Calculated properties

Formula; Theory; Remark; 0 K bond dissociation energy [eV]
gas-phase dissociation Ru(CO)4(PMe3) → Ru(CO)3(PMe3) + CO; B2GP-PLYP-D3(BJ)//ωB97X-D3(BJ); not checked against measurements; 1.59